crystal	space group	theory	result	experimental value
Sn$_{2}$Zr$_{2}$K$_{2}$O$_{7}$	P$\bar{3}$	r²SCAN	density 3.77 g/cm³; energy above competing phases 115 meV/atom; cohesive energy 5.51 eV/atom	-
TaGe2	Fddd	r2SCAN+rVV10	density 10.09 g/cm³; energy above competing phases 212 meV/atom; cohesive energy 5.51 eV/atom; states at Fermi level 0.39 per eV per atom	TaGe2 (CrSi2 type, P6222): density 11.392 g/cm³ (X-ray density)
YHSe	P6$_{3}$/mmc	r²SCAN	density 5.59 g/cm³; energy above competing phases 27 meV/atom; cohesive energy 4.63 eV/atom	-
MgCsCl$_{3}$	P6$_{3}$/mmc	r2SCAN+rVV10	density 3.19 g/cm³; energy above competing phases -26 meV/atom; cohesive energy 3.66 eV/atom	density 3.09 g/cm³ (hexagonal, CsNiCl3 type, single crystal, X-ray density)